{"compound": "Mg4LaGa3", "space_group": "P4/mmm", "method": "DFT (LDA)", "density of states within about 0.4 eV of the Fermi level [states/eV per atom]": 0.362}
{"compound": "TaIr7", "space_group": "Fm-3m", "system": "neutral H interstitial, 32-atom cell", "method": "hybrid DFT (HSE06)", "density of states within about 0.4 eV of the Fermi level [states/eV per atom]": 0.540}
{"compound": "hexagonal tricopper germanide", "space_group": "P6_3/mmc, hexagonal", "method": "hybrid DFT (HSE06)", "density of states within about 0.4 eV of the Fermi level [states/eV per atom]": 0.222}
{"compound": "Ba3CaRu2O9", "space_group": "P-3m1", "system": "Fe substituting for Ru, 25% Fe", "method": "LAK", "density of states within about 0.4 eV of the Fermi level [states/eV per atom]": 0.043, "net spin moment of the cell [μB]": 0.013, "largest spin moment on one atom [μB]": 2.627}
{"compound": "monoclinic Ga6Fe6Sc", "space_group": "C2/m, monoclinic", "system": "Al dopant on a Ga site (site 2 of 3), on 1 of 12 sublattice sites", "method": "r²SCAN+rVV10", "density of states within about 0.4 eV of the Fermi level [states/eV per atom]": 0.466, "spin polarisation near the Fermi level [%]": 0.23, "net spin moment of the cell [μB]": 25.68, "largest spin moment on one atom [μB]": 2.446}
{"compound": "hexagonal In2Ag3La", "space_group": "P6_3/mmc, hexagonal", "method": "vdW-DF3-opt1", "density of states within about 0.4 eV of the Fermi level [states/eV per atom]": 0.402}
{"compound": "tetragonal AlGa3In4Se8", "space_group": "P-42m, tetragonal", "method": "DFT-PBEsol", "density of states within about 0.4 eV of the Fermi level [states/eV per atom]": 0.123}
{"compound": "PdCoGe", "space_group": "P-62m", "method": "hybrid DFT (HSE06)", "remark": "not the ground state", "density of states within about 0.4 eV of the Fermi level [states/eV per atom]": 0.311, "spin polarisation near the Fermi level [%]": 4.15, "largest spin moment on one atom [μB]": 1.990}
{"compound": "monoclinic PtYCa2Sr", "space_group": "P2/m, monoclinic", "method": "DFT (r2SCAN)", "density of states within about 0.4 eV of the Fermi level [states/eV per atom]": 0.738}
{"compound": "monoclinic Ru3Mo2Si3Ge2", "space_group": "P2/m, monoclinic", "system": "neutral Si-site vacancy (next to 2 Ge, 2 Mo, 6 Ru and 4 Si), cell size N_atoms = 30", "method": "DFT-PBEsol", "density of states within about 0.4 eV of the Fermi level [states/eV per atom]": 0.552}
{"compound": "tetragonal Ga3In5Ba2", "space_group": "P-4m2, tetragonal", "system": "neutral Ga-site vacancy (4-fold site), cell size N_atoms = 30", "method": "r²SCAN+SOC", "density of states within about 0.4 eV of the Fermi level [states/eV per atom]": 0.273}
{"compound": "orthorhombic Sc4AsBi3", "space_group": "Cmmm, orthorhombic", "system": "neutral Bi-site vacancy (site 2 of 2), cell size N_atoms = 32", "method": "DFT (r2SCAN)", "density of states within about 0.4 eV of the Fermi level [states/eV per atom]": 0.280}